Relaxed structures from a DFT study of Au at the Σ17 (530)[001] symmetric tilt grain boundary in bcc Mo

They can include metastable forms and reference structures, such as a clean host or a free molecule. Learned potentials proposed many of the starting structures, and made any amorphous part.

A periodic cell (AuMo143), relaxed in r2SCAN with the first 24 atoms held:
144
Lattice="9.4523 0 0 4.7262 9.186 0 0 0 26.3686" pbc="T T T"
Mo 3.284 4.9 0.523
Mo 6.435 4.9 0.523
Mo 9.585 4.9 0.523
Mo 4.811 7.105 0.649
Mo 7.962 7.105 0.649
Mo 11.112 7.105 0.649
Mo 2.116 0.154 1.606
Mo 5.267 0.154 1.606
Mo 8.418 0.154 1.606
Mo 3.649 2.293 1.946
Mo 6.8 2.293 1.946
Mo 9.951 2.293 1.946
Mo 6.012 6.886 24.422
Mo 9.163 6.886 24.422
Mo 12.314 6.886 24.422
Mo 4.479 4.747 24.763
Mo 7.63 4.747 24.763
Mo 10.781 4.747 24.763
Mo 2.448 2.512 25.72
Mo 5.598 2.512 25.72
Mo 8.749 2.512 25.72
Mo 0.921 0.307 25.845
Mo 4.072 0.307 25.845
Mo 7.223 0.307 25.845
Mo 5.052 4.435 2.581
Mo 8.203 4.433 2.581
Mo 11.354 4.434 2.579
Mo 3.488 6.627 3.039
Mo 6.64 6.627 3.04
Mo 9.79 6.628 3.038
Mo 5.151 8.741 3.638
Mo 8.301 8.744 3.641
Mo 11.452 8.743 3.641
Mo 1.997 1.758 4.177
Mo 5.147 1.757 4.174
Mo 8.3 1.757 4.176
Mo 3.548 3.897 4.7
Mo 6.698 3.897 4.698
Mo 9.85 3.9 4.699
Mo 5.12 6.057 5.234
Mo 8.272 6.058 5.233
Mo 11.422 6.055 5.23
Mo 6.708 8.209 5.785
Mo 9.859 8.206 5.788
Mo 13.01 8.204 5.786
Mo 3.56 1.183 6.317
Mo 6.712 1.186 6.309
Mo 9.861 1.183 6.309
Mo 1.974 3.343 6.872
Mo 5.124 3.343 6.872
Mo 8.276 3.347 6.866
Mo 3.55 5.5 7.396
Mo 6.703 5.502 7.389
Mo 9.856 5.504 7.4
Mo 5.142 7.648 7.945
Mo 8.295 7.646 7.941
Mo 11.443 7.646 7.932
Mo 1.99 0.63 8.48
Mo 5.151 0.63 8.484
Mo 8.31 0.637 8.458
Mo 3.537 2.758 9.02
Mo 6.677 2.774 9.01
Mo 9.835 2.766 9.017
Mo 5.098 4.964 9.542
Mo 8.248 4.969 9.534
Mo 11.398 4.972 9.542
Mo 6.763 7.077 10.138
Mo 13.068 7.094 10.136
Mo 9.928 7.094 10.159
Mo 6.835 0.1 10.509
Mo 0.503 0.071 10.596
Mo 3.634 0.07 10.552
Mo 1.847 2.225 11.275
Mo 4.996 2.197 11.304
Mo 8.158 2.219 11.257
Mo 3.396 4.353 11.557
Mo 6.526 4.358 11.572
Mo 9.665 4.375 11.576
Mo 8.533 6.549 12.475
Mo 5.476 6.623 12.591
Au 10.255 8.704 12.648
Mo 7.03 8.84 12.651
Mo 13.317 8.796 12.651
Mo 11.891 6.482 12.817
Mo 4.537 4.276 13.723
Mo 7.687 4.271 13.726
Mo 10.846 4.264 13.716
Mo 9.253 2.097 13.928
Mo 2.926 2.114 13.977
Mo 6.1 2.112 13.954
Mo 5.758 9.082 14.754
Mo 8.882 9.109 14.789
Mo 12.098 9.104 14.799
Mo 10.533 6.949 15.137
Mo 7.392 6.951 15.137
Mo 4.245 6.93 15.158
Mo 2.794 4.805 15.766
Mo 5.946 4.796 15.764
Mo 9.097 4.796 15.768
Mo 4.364 2.608 16.263
Mo 7.508 2.594 16.252
Mo 10.659 2.591 16.256
Mo 2.715 0.466 16.832
Mo 5.86 0.459 16.815
Mo 9.029 0.463 16.833
Mo 5.878 7.459 17.359
Mo 9.027 7.46 17.359
Mo 12.176 7.461 17.361
Mo 4.325 5.311 17.897
Mo 7.477 5.31 17.888
Mo 10.625 5.313 17.884
Mo 2.751 3.146 18.428
Mo 5.902 3.142 18.425
Mo 9.053 3.143 18.428
Mo 1.168 0.984 18.984
Mo 4.316 0.984 18.979
Mo 7.465 0.984 18.977
Mo 4.319 8.007 19.508
Mo 7.47 8.003 19.503
Mo 10.618 8.004 19.504
Mo 5.902 5.841 20.058
Mo 9.054 5.841 20.058
Mo 12.204 5.843 20.057
Mo 4.327 3.671 20.585
Mo 7.479 3.672 20.584
Mo 10.628 3.675 20.583
Mo 2.743 1.514 21.137
Mo 5.895 1.514 21.14
Mo 9.045 1.515 21.14
Mo 5.896 8.535 21.675
Mo 9.047 8.537 21.672
Mo 12.197 8.537 21.674
Mo 4.353 6.386 22.197
Mo 7.505 6.387 22.197
Mo 10.655 6.386 22.198
Mo 2.784 4.183 22.722
Mo 5.934 4.183 22.724
Mo 9.085 4.183 22.723
Mo 1.115 2.058 23.331
Mo 4.266 2.058 23.332
Mo 7.417 2.059 23.333
Mo 7.41 9.048 23.788
Mo 10.561 9.048 23.79
Mo 13.712 9.048 23.789

A periodic cell (AuMo143), relaxed in r2SCAN with the first 24 atoms held:
144
Lattice="9.4523 0 0 4.7262 9.186 0 0 0 26.3686" pbc="T T T"
Mo 3.284 4.9 0.523
Mo 6.435 4.9 0.523
Mo 9.585 4.9 0.523
Mo 4.811 7.105 0.649
Mo 7.962 7.105 0.649
Mo 11.112 7.105 0.649
Mo 2.116 0.154 1.606
Mo 5.267 0.154 1.606
Mo 8.418 0.154 1.606
Mo 3.649 2.293 1.946
Mo 6.8 2.293 1.946
Mo 9.951 2.293 1.946
Mo 6.012 6.886 24.422
Mo 9.163 6.886 24.422
Mo 12.314 6.886 24.422
Mo 4.479 4.747 24.763
Mo 7.63 4.747 24.763
Mo 10.781 4.747 24.763
Mo 2.448 2.512 25.72
Mo 5.598 2.512 25.72
Mo 8.749 2.512 25.72
Mo 0.921 0.307 25.845
Mo 4.072 0.307 25.845
Mo 7.223 0.307 25.845
Mo 5.05 4.439 2.579
Mo 8.199 4.437 2.581
Mo 11.351 4.44 2.581
Mo 3.486 6.635 3.039
Mo 6.638 6.636 3.039
Mo 9.788 6.632 3.038
Mo 5.146 8.752 3.643
Mo 8.297 8.751 3.642
Mo 11.448 8.751 3.642
Mo 1.991 1.765 4.175
Mo 5.144 1.768 4.176
Mo 8.293 1.765 4.179
Mo 3.539 3.908 4.7
Mo 6.693 3.909 4.695
Mo 9.844 3.909 4.703
Mo 5.114 6.065 5.228
Mo 8.262 6.066 5.231
Mo 11.414 6.07 5.233
Mo 6.699 8.224 5.791
Mo 9.85 8.218 5.783
Mo 13.001 8.219 5.785
Mo 3.549 1.2 6.312
Mo 6.699 1.199 6.315
Mo 9.85 1.2 6.315
Mo 1.964 3.36 6.87
Mo 5.116 3.358 6.869
Mo 8.263 3.358 6.869
Mo 3.54 5.519 7.395
Mo 6.692 5.513 7.387
Mo 9.844 5.516 7.395
Mo 5.131 7.666 7.925
Mo 8.28 7.664 7.93
Mo 11.432 7.671 7.947
Mo 5.132 0.647 8.474
Mo 8.279 0.649 8.479
Mo 1.98 0.661 8.478
Mo 3.534 2.794 9.024
Mo 6.673 2.784 9.021
Mo 9.816 2.786 9.028
Mo 5.088 4.998 9.534
Mo 8.233 4.999 9.538
Mo 11.38 4.985 9.533
Mo 6.753 7.099 10.124
Mo 9.917 7.112 10.131
Mo 13.055 7.111 10.134
Mo 0.475 0.044 10.55
Mo 3.642 0.076 10.553
Mo 6.78 0.122 10.586
Mo 4.971 2.273 11.251
Mo 8.194 2.263 11.268
Au 1.877 2.203 11.511
Mo 6.536 4.401 11.565
Mo 3.405 4.481 11.568
Mo 9.658 4.461 11.563
Mo 8.589 6.676 12.549
Mo 11.744 6.696 12.547
Mo 5.477 6.666 12.624
Mo 13.318 8.867 12.642
Mo 6.998 8.837 12.656
Mo 10.151 8.873 12.652
Mo 4.551 4.251 13.691
Mo 7.713 4.293 13.7
Mo 10.887 4.286 13.707
Mo 6.148 2.106 13.903
Mo 9.261 2.108 13.95
Mo 2.952 2.054 14.108
Mo 5.774 9.076 14.767
Mo 8.926 9.059 14.789
Mo 12.078 9.062 14.764
Mo 4.237 6.909 15.127
Mo 7.387 6.91 15.131
Mo 10.542 6.905 15.123
Mo 2.814 4.779 15.773
Mo 5.959 4.771 15.751
Mo 9.121 4.77 15.759
Mo 7.529 2.575 16.24
Mo 4.391 2.576 16.261
Mo 10.688 2.574 16.262
Mo 5.887 0.438 16.829
Mo 9.035 0.439 16.825
Mo 2.732 0.429 16.851
Mo 5.887 7.437 17.355
Mo 9.036 7.431 17.361
Mo 12.187 7.438 17.359
Mo 4.338 5.289 17.887
Mo 7.488 5.287 17.884
Mo 10.637 5.287 17.886
Mo 2.764 3.122 18.43
Mo 5.918 3.123 18.427
Mo 9.066 3.122 18.425
Mo 1.176 0.962 18.985
Mo 4.33 0.963 18.981
Mo 7.481 0.964 18.98
Mo 4.329 7.986 19.502
Mo 7.48 7.981 19.508
Mo 10.631 7.984 19.5
Mo 5.912 5.826 20.054
Mo 9.062 5.824 20.056
Mo 12.214 5.825 20.056
Mo 4.337 3.657 20.585
Mo 7.486 3.657 20.581
Mo 10.636 3.658 20.585
Mo 2.752 1.5 21.138
Mo 5.902 1.499 21.139
Mo 9.052 1.5 21.138
Mo 5.902 8.522 21.674
Mo 9.053 8.523 21.674
Mo 12.204 8.523 21.673
Mo 4.359 6.376 22.195
Mo 7.509 6.375 22.196
Mo 10.66 6.377 22.196
Mo 2.787 4.175 22.724
Mo 5.937 4.175 22.723
Mo 9.088 4.175 22.725
Mo 1.12 2.052 23.332
Mo 4.27 2.051 23.332
Mo 7.42 2.052 23.33
Mo 7.414 9.041 23.789
Mo 10.565 9.041 23.789
Mo 13.715 9.041 23.789

A periodic cell (AuMo143), relaxed in r2SCAN with the first 24 atoms held:
144
Lattice="9.4523 0 0 4.7262 9.186 0 0 0 26.3686" pbc="T T T"
Mo 3.284 4.9 0.523
Mo 6.435 4.9 0.523
Mo 9.585 4.9 0.523
Mo 4.811 7.105 0.649
Mo 7.962 7.105 0.649
Mo 11.112 7.105 0.649
Mo 2.116 0.154 1.606
Mo 5.267 0.154 1.606
Mo 8.418 0.154 1.606
Mo 3.649 2.293 1.946
Mo 6.8 2.293 1.946
Mo 9.951 2.293 1.946
Mo 6.012 6.886 24.422
Mo 9.163 6.886 24.422
Mo 12.314 6.886 24.422
Mo 4.479 4.747 24.763
Mo 7.63 4.747 24.763
Mo 10.781 4.747 24.763
Mo 2.448 2.512 25.72
Mo 5.598 2.512 25.72
Mo 8.749 2.512 25.72
Mo 0.921 0.307 25.845
Mo 4.072 0.307 25.845
Mo 7.223 0.307 25.845
Mo 5.045 4.454 2.579
Mo 8.196 4.455 2.578
Mo 11.346 4.455 2.579
Mo 3.48 6.651 3.038
Mo 6.629 6.652 3.039
Mo 9.78 6.652 3.04
Mo 5.144 8.774 3.645
Mo 8.295 8.774 3.646
Mo 11.447 8.774 3.645
Mo 1.99 1.791 4.172
Mo 5.14 1.792 4.171
Mo 8.29 1.794 4.172
Mo 3.538 3.941 4.697
Mo 6.689 3.941 4.696
Mo 9.84 3.94 4.696
Mo 5.11 6.104 5.229
Mo 8.262 6.102 5.228
Mo 11.413 6.104 5.23
Mo 6.699 8.261 5.787
Mo 9.847 8.263 5.788
Mo 12.999 8.26 5.78
Mo 3.548 1.246 6.312
Mo 6.699 1.246 6.311
Mo 9.849 1.244 6.311
Mo 1.962 3.406 6.864
Mo 5.113 3.404 6.865
Mo 8.263 3.407 6.867
Mo 3.538 5.568 7.391
Mo 6.688 5.568 7.388
Mo 9.841 5.57 7.385
Mo 5.122 7.729 7.937
Mo 8.274 7.728 7.936
Mo 11.429 7.729 7.929
Mo 1.97 0.713 8.479
Mo 5.12 0.711 8.482
Mo 8.273 0.706 8.47
Mo 3.522 2.862 9.021
Mo 6.672 2.86 9.012
Mo 9.823 2.866 9.009
Mo 5.098 5.045 9.543
Mo 8.245 5.052 9.53
Mo 11.399 5.051 9.54
Mo 6.723 7.188 10.109
Mo 9.909 7.173 10.113
Mo 13.042 7.174 10.117
Mo 0.445 0.208 10.582
Mo 3.607 0.182 10.586
Mo 6.757 0.202 10.584
Mo 8.181 2.335 11.223
Mo 1.877 2.351 11.228
Mo 5.018 2.342 11.251
Mo 3.414 4.515 11.611
Mo 6.555 4.484 11.609
Mo 9.698 4.48 11.6
Mo 5.337 6.743 12.399
Mo 11.563 6.724 12.408
Au 8.383 6.728 12.554
Mo 10.108 8.943 12.634
Mo 13.213 8.874 12.625
Mo 6.865 9.01 12.636
Mo 7.869 4.233 13.728
Mo 10.967 4.236 13.706
Mo 4.674 4.281 13.723
Mo 3.079 2.092 13.835
Mo 6.233 2.109 13.831
Mo 9.374 2.065 13.842
Mo 5.743 8.962 14.78
Mo 8.879 8.996 14.785
Mo 12.037 9.003 14.772
Mo 4.198 6.842 15.096
Mo 10.519 6.834 15.096
Mo 7.374 6.804 15.199
Mo 2.842 4.685 15.79
Mo 5.995 4.686 15.818
Mo 9.154 4.677 15.812
Mo 4.401 2.503 16.23
Mo 7.551 2.5 16.237
Mo 10.703 2.493 16.236
Mo 2.721 0.385 16.829
Mo 5.868 0.379 16.818
Mo 9.024 0.378 16.82
Mo 12.184 7.373 17.344
Mo 5.878 7.372 17.363
Mo 9.028 7.365 17.353
Mo 4.342 5.23 17.893
Mo 7.496 5.222 17.914
Mo 10.65 5.228 17.896
Mo 2.771 3.063 18.434
Mo 5.921 3.057 18.439
Mo 9.072 3.058 18.435
Mo 1.181 0.912 18.976
Mo 4.332 0.911 18.973
Mo 7.482 0.911 18.975
Mo 4.33 7.94 19.5
Mo 7.483 7.94 19.501
Mo 10.633 7.94 19.496
Mo 5.913 5.783 20.06
Mo 9.066 5.783 20.061
Mo 12.216 5.784 20.059
Mo 4.337 3.616 20.584
Mo 7.488 3.614 20.59
Mo 10.64 3.617 20.586
Mo 2.752 1.466 21.137
Mo 5.903 1.464 21.139
Mo 9.054 1.466 21.137
Mo 5.904 8.494 21.673
Mo 9.056 8.494 21.671
Mo 12.207 8.493 21.67
Mo 4.358 6.351 22.195
Mo 7.509 6.351 22.194
Mo 10.661 6.351 22.194
Mo 2.789 4.152 22.729
Mo 5.94 4.151 22.729
Mo 9.091 4.151 22.73
Mo 1.124 2.034 23.332
Mo 4.275 2.035 23.333
Mo 7.424 2.033 23.333
Mo 7.417 9.027 23.789
Mo 10.568 9.025 23.789
Mo 13.719 9.027 23.789

A periodic cell (AuMo143), relaxed in r2SCAN with the first 24 atoms held:
144
Lattice="9.4523 0 0 4.7262 9.186 0 0 0 26.3686" pbc="T T T"
Mo 3.284 4.9 0.523
Mo 6.435 4.9 0.523
Mo 9.585 4.9 0.523
Mo 4.811 7.105 0.649
Mo 7.962 7.105 0.649
Mo 11.112 7.105 0.649
Mo 2.116 0.154 1.606
Mo 5.267 0.154 1.606
Mo 8.418 0.154 1.606
Mo 3.649 2.293 1.946
Mo 6.8 2.293 1.946
Mo 9.951 2.293 1.946
Mo 6.012 6.886 24.422
Mo 9.163 6.886 24.422
Mo 12.314 6.886 24.422
Mo 4.479 4.747 24.763
Mo 7.63 4.747 24.763
Mo 10.781 4.747 24.763
Mo 2.448 2.512 25.72
Mo 5.598 2.512 25.72
Mo 8.749 2.512 25.72
Mo 0.921 0.307 25.845
Mo 4.072 0.307 25.845
Mo 7.223 0.307 25.845
Mo 5.05 4.438 2.58
Mo 8.201 4.438 2.58
Mo 11.352 4.437 2.581
Mo 3.487 6.633 3.043
Mo 6.635 6.635 3.04
Mo 9.788 6.631 3.038
Mo 5.147 8.746 3.638
Mo 8.3 8.748 3.647
Mo 11.448 8.747 3.645
Mo 1.993 1.756 4.173
Mo 5.144 1.761 4.178
Mo 8.295 1.758 4.172
Mo 3.545 3.902 4.694
Mo 6.694 3.901 4.694
Mo 9.845 3.906 4.704
Mo 5.113 6.066 5.237
Mo 8.265 6.067 5.231
Mo 11.417 6.066 5.232
Mo 6.703 8.215 5.789
Mo 9.855 8.213 5.788
Mo 13.006 8.216 5.788
Mo 3.557 1.191 6.315
Mo 6.708 1.188 6.316
Mo 9.856 1.184 6.314
Mo 1.969 3.344 6.852
Mo 5.119 3.346 6.872
Mo 8.269 3.343 6.85
Mo 3.55 5.511 7.385
Mo 6.693 5.511 7.383
Mo 9.849 5.528 7.396
Mo 11.455 7.667 7.948
Mo 5.136 7.667 7.955
Mo 8.279 7.671 7.952
Mo 5.138 0.625 8.494
Mo 8.282 0.65 8.487
Mo 1.978 0.65 8.484
Mo 3.533 2.78 9.006
Mo 6.667 2.785 9.004
Mo 9.827 2.773 8.995
Mo 8.217 4.942 9.473
Mo 11.413 4.929 9.479
Mo 5.094 5.006 9.529
Mo 6.794 7.106 10.152
Mo 13.035 7.105 10.16
Au 9.904 7.046 10.39
Mo 0.491 0.107 10.597
Mo 3.624 0.156 10.598
Mo 6.814 0.164 10.614
Mo 5.01 2.291 11.242
Mo 8.169 2.294 11.248
Mo 1.833 2.287 11.264
Mo 3.382 4.421 11.545
Mo 9.691 4.424 11.531
Mo 6.539 4.431 11.566
Mo 5.5 6.68 12.555
Mo 7.014 8.854 12.64
Mo 13.28 8.86 12.65
Mo 10.12 8.822 12.666
Mo 11.868 6.62 12.805
Mo 8.721 6.528 12.973
Mo 4.559 4.308 13.695
Mo 7.704 4.266 13.723
Mo 10.844 4.304 13.689
Mo 6.166 2.073 13.845
Mo 9.339 2.098 13.846
Mo 3.033 2.115 13.864
Mo 5.786 9.072 14.771
Mo 8.935 9.102 14.796
Mo 12.077 9.084 14.791
Mo 4.242 6.933 15.145
Mo 7.372 6.935 15.169
Mo 10.541 6.935 15.187
Mo 2.807 4.781 15.745
Mo 5.955 4.769 15.766
Mo 9.11 4.774 15.764
Mo 4.376 2.592 16.233
Mo 7.528 2.575 16.242
Mo 10.678 2.592 16.228
Mo 2.728 0.46 16.833
Mo 5.882 0.457 16.837
Mo 9.033 0.458 16.824
Mo 5.882 7.444 17.37
Mo 9.034 7.448 17.372
Mo 12.191 7.446 17.369
Mo 4.331 5.296 17.887
Mo 7.482 5.296 17.888
Mo 10.637 5.294 17.891
Mo 2.758 3.136 18.42
Mo 5.909 3.131 18.424
Mo 9.06 3.132 18.424
Mo 1.175 0.98 18.978
Mo 4.325 0.978 18.98
Mo 7.478 0.976 18.981
Mo 4.327 7.996 19.502
Mo 7.474 7.996 19.508
Mo 10.629 7.996 19.509
Mo 5.908 5.829 20.061
Mo 9.06 5.832 20.058
Mo 12.21 5.83 20.058
Mo 4.331 3.665 20.583
Mo 7.483 3.665 20.583
Mo 10.633 3.664 20.584
Mo 2.748 1.509 21.136
Mo 5.898 1.509 21.138
Mo 9.049 1.508 21.136
Mo 5.901 8.532 21.673
Mo 9.052 8.531 21.674
Mo 12.202 8.53 21.675
Mo 4.358 6.383 22.196
Mo 7.508 6.382 22.198
Mo 10.659 6.381 22.198
Mo 2.787 4.179 22.723
Mo 5.937 4.179 22.725
Mo 9.088 4.178 22.723
Mo 1.121 2.056 23.332
Mo 4.272 2.056 23.331
Mo 7.423 2.057 23.332
Mo 7.412 9.045 23.789
Mo 10.563 9.045 23.789
Mo 13.714 9.045 23.788

A periodic cell (AuMo143), relaxed in r2SCAN with the first 24 atoms held:
144
Lattice="9.4523 0 0 4.7262 9.186 0 0 0 26.3686" pbc="T T T"
Mo 3.284 4.9 0.523
Mo 6.435 4.9 0.523
Mo 9.585 4.9 0.523
Mo 4.811 7.105 0.649
Mo 7.962 7.105 0.649
Mo 11.112 7.105 0.649
Mo 2.116 0.154 1.606
Mo 5.267 0.154 1.606
Mo 8.418 0.154 1.606
Mo 3.649 2.293 1.946
Mo 6.8 2.293 1.946
Mo 9.951 2.293 1.946
Mo 6.012 6.886 24.422
Mo 9.163 6.886 24.422
Mo 12.314 6.886 24.422
Mo 4.479 4.747 24.763
Mo 7.63 4.747 24.763
Mo 10.781 4.747 24.763
Mo 2.448 2.512 25.72
Mo 5.598 2.512 25.72
Mo 8.749 2.512 25.72
Mo 0.921 0.307 25.845
Mo 4.072 0.307 25.845
Mo 7.223 0.307 25.845
Mo 5.05 4.41 2.577
Mo 8.202 4.413 2.579
Mo 11.352 4.414 2.579
Mo 3.489 6.606 3.041
Mo 6.637 6.603 3.039
Mo 9.791 6.606 3.037
Mo 5.142 8.715 3.638
Mo 8.294 8.712 3.636
Mo 11.445 8.711 3.638
Mo 1.985 1.724 4.184
Mo 5.137 1.722 4.184
Mo 8.288 1.719 4.178
Mo 3.537 3.86 4.702
Mo 6.687 3.853 4.704
Mo 9.837 3.854 4.704
Mo 5.103 6.006 5.227
Mo 8.254 6.009 5.227
Mo 11.407 6.002 5.232
Mo 6.695 8.155 5.779
Mo 9.846 8.153 5.785
Mo 12.996 8.153 5.789
Mo 3.542 1.131 6.309
Mo 6.694 1.126 6.317
Mo 9.839 1.13 6.322
Mo 1.948 3.275 6.888
Mo 5.102 3.275 6.88
Mo 8.254 3.271 6.866
Mo 3.531 5.427 7.404
Mo 6.664 5.439 7.374
Mo 9.829 5.43 7.396
Mo 5.126 7.566 7.929
Mo 8.283 7.575 7.92
Mo 11.424 7.552 7.921
Mo 1.984 0.561 8.464
Mo 5.13 0.56 8.472
Mo 8.288 0.572 8.482
Mo 3.503 2.673 9.044
Mo 6.653 2.682 9.046
Mo 9.795 2.691 9.066
Mo 8.167 4.903 9.442
Mo 11.353 4.87 9.543
Mo 5.053 4.864 9.553
Mo 6.782 6.989 10.139
Mo 3.624 6.97 10.156
Mo 9.919 6.951 10.186
Mo 5.265 9.146 10.519
Mo 8.403 9.112 10.527
Mo 11.52 9.08 10.487
Mo 1.801 2.078 11.314
Mo 4.882 2.123 11.383
Au 9.416 4.122 11.563
Mo 3.332 4.315 11.586
Mo 6.482 4.279 11.575
Mo 7.834 1.864 11.819
Mo 5.582 6.584 12.601
Mo 10.344 8.844 12.65
Mo 13.513 8.774 12.643
Mo 7.184 8.829 12.653
Mo 11.927 6.649 12.76
Mo 8.755 6.652 12.827
Mo 4.502 4.354 13.725
Mo 10.83 4.364 13.711
Mo 7.613 4.385 13.768
Mo 2.866 2.229 14.019
Mo 6.007 2.224 14.07
Mo 9.178 2.221 14.087
Mo 1.102 0.016 14.72
Mo 4.251 0.04 14.72
Mo 7.406 0.05 14.695
Mo 4.272 7.021 15.161
Mo 7.425 7.032 15.151
Mo 10.573 7.049 15.157
Mo 2.791 4.894 15.751
Mo 5.936 4.896 15.784
Mo 9.114 4.895 15.751
Mo 4.359 2.687 16.288
Mo 7.517 2.69 16.291
Mo 10.666 2.687 16.277
Mo 2.753 0.538 16.821
Mo 5.908 0.541 16.823
Mo 9.054 0.537 16.82
Mo 9.052 7.551 17.348
Mo 12.201 7.552 17.342
Mo 5.898 7.551 17.355
Mo 4.336 5.39 17.901
Mo 7.494 5.389 17.895
Mo 10.642 5.39 17.891
Mo 2.765 3.215 18.429
Mo 5.914 3.215 18.44
Mo 9.069 3.214 18.433
Mo 1.178 1.044 18.985
Mo 4.332 1.041 18.984
Mo 7.48 1.044 18.982
Mo 4.332 8.066 19.505
Mo 7.482 8.063 19.506
Mo 10.634 8.063 19.507
Mo 5.912 5.899 20.06
Mo 9.064 5.9 20.057
Mo 12.215 5.9 20.055
Mo 4.336 3.72 20.588
Mo 7.487 3.723 20.587
Mo 10.638 3.722 20.586
Mo 2.752 1.556 21.142
Mo 5.903 1.556 21.143
Mo 9.055 1.556 21.141
Mo 5.902 8.574 21.674
Mo 9.053 8.574 21.673
Mo 12.203 8.575 21.674
Mo 4.362 6.419 22.199
Mo 7.514 6.42 22.201
Mo 10.663 6.418 22.2
Mo 2.788 4.213 22.719
Mo 5.939 4.213 22.72
Mo 9.09 4.212 22.719
Mo 1.116 2.08 23.332
Mo 4.266 2.079 23.333
Mo 7.418 2.08 23.333
Mo 7.411 9.067 23.79
Mo 10.562 9.067 23.788
Mo 13.713 9.066 23.789

A periodic cell (AuMo143), relaxed in r2SCAN with the first 24 atoms held:
144
Lattice="9.4523 0 0 4.7262 9.186 0 0 0 26.3686" pbc="T T T"
Mo 3.284 4.9 0.523
Mo 6.435 4.9 0.523
Mo 9.585 4.9 0.523
Mo 4.811 7.105 0.649
Mo 7.962 7.105 0.649
Mo 11.112 7.105 0.649
Mo 2.116 0.154 1.606
Mo 5.267 0.154 1.606
Mo 8.418 0.154 1.606
Mo 3.649 2.293 1.946
Mo 6.8 2.293 1.946
Mo 9.951 2.293 1.946
Mo 6.012 6.886 24.422
Mo 9.163 6.886 24.422
Mo 12.314 6.886 24.422
Mo 4.479 4.747 24.763
Mo 7.63 4.747 24.763
Mo 10.781 4.747 24.763
Mo 2.448 2.512 25.72
Mo 5.598 2.512 25.72
Mo 8.749 2.512 25.72
Mo 0.921 0.307 25.845
Mo 4.072 0.307 25.845
Mo 7.223 0.307 25.845
Mo 5.053 4.426 2.584
Mo 8.203 4.42 2.581
Mo 11.355 4.419 2.581
Mo 3.493 6.611 3.037
Mo 6.641 6.61 3.04
Mo 9.793 6.61 3.04
Mo 5.149 8.717 3.635
Mo 8.298 8.718 3.636
Mo 11.452 8.72 3.636
Mo 1.994 1.733 4.178
Mo 5.145 1.736 4.173
Mo 8.296 1.733 4.183
Mo 3.543 3.874 4.703
Mo 6.694 3.872 4.702
Mo 9.844 3.871 4.707
Mo 8.264 6.022 5.236
Mo 11.416 6.02 5.229
Mo 5.114 6.028 5.252
Mo 6.7 8.16 5.784
Mo 9.851 8.162 5.785
Mo 13.005 8.16 5.782
Mo 3.565 1.15 6.295
Mo 9.857 1.145 6.304
Mo 6.693 1.15 6.293
Mo 1.963 3.307 6.869
Mo 5.119 3.3 6.876
Mo 8.268 3.307 6.881
Mo 3.545 5.449 7.409
Mo 9.841 5.444 7.413
Mo 6.696 5.452 7.412
Mo 8.284 7.581 7.937
Mo 11.432 7.577 7.92
Mo 5.139 7.615 7.975
Mo 2.055 0.619 8.386
Mo 8.236 0.605 8.393
Mo 5.145 0.581 8.468
Mo 3.508 2.697 9.044
Mo 6.659 2.698 9.049
Mo 9.806 2.675 9.057
Mo 5.072 4.892 9.549
Mo 11.36 4.865 9.548
Mo 8.224 4.886 9.561
Mo 3.609 6.945 10.166
Mo 6.765 7.001 10.182
Mo 9.933 7.02 10.154
Au 0.456 0.1 10.416
Mo 11.551 9.148 10.509
Mo 8.403 9.175 10.517
Mo 4.895 2.164 11.339
Mo 7.985 2.126 11.532
Mo 1.713 2.194 11.575
Mo 3.329 4.341 11.586
Mo 6.495 4.31 11.591
Mo 9.651 4.321 11.611
Mo 8.676 6.642 12.606
Mo 7.163 8.805 12.632
Mo 10.32 8.875 12.628
Mo 11.841 6.68 12.678
Mo 13.492 8.708 12.673
Mo 5.575 6.552 12.83
Mo 4.496 4.313 13.739
Mo 7.654 4.356 13.743
Mo 10.807 4.361 13.759
Mo 2.885 2.2 14.02
Mo 6.032 2.19 14.042
Mo 9.183 2.202 14.024
Mo 5.81 9.185 14.698
Mo 8.966 9.171 14.712
Mo 12.121 9.182 14.691
Mo 7.412 6.999 15.146
Mo 10.558 7.005 15.137
Mo 4.261 6.989 15.171
Mo 2.798 4.858 15.791
Mo 5.948 4.864 15.778
Mo 9.097 4.858 15.787
Mo 4.368 2.645 16.288
Mo 7.512 2.653 16.282
Mo 10.668 2.653 16.284
Mo 2.746 0.506 16.812
Mo 5.904 0.509 16.818
Mo 9.053 0.508 16.811
Mo 5.896 7.524 17.347
Mo 12.195 7.528 17.349
Mo 9.046 7.524 17.35
Mo 4.339 5.359 17.902
Mo 7.488 5.362 17.898
Mo 10.638 5.361 17.901
Mo 2.763 3.181 18.435
Mo 5.913 3.185 18.434
Mo 9.064 3.181 18.437
Mo 1.179 1.019 18.984
Mo 4.331 1.016 18.981
Mo 7.48 1.019 18.981
Mo 4.33 8.043 19.505
Mo 7.483 8.042 19.504
Mo 10.632 8.04 19.504
Mo 5.913 5.879 20.057
Mo 9.063 5.877 20.059
Mo 12.213 5.878 20.058
Mo 4.336 3.7 20.589
Mo 7.487 3.702 20.588
Mo 10.638 3.702 20.587
Mo 2.749 1.539 21.144
Mo 5.901 1.539 21.14
Mo 9.052 1.538 21.142
Mo 5.902 8.559 21.675
Mo 9.052 8.56 21.674
Mo 12.204 8.56 21.673
Mo 4.361 6.406 22.2
Mo 7.512 6.407 22.2
Mo 10.662 6.407 22.2
Mo 2.787 4.202 22.722
Mo 5.937 4.201 22.722
Mo 9.089 4.201 22.722
Mo 1.119 2.071 23.331
Mo 4.268 2.071 23.332
Mo 7.419 2.071 23.333
Mo 7.413 9.058 23.79
Mo 10.564 9.059 23.789
Mo 13.715 9.059 23.79
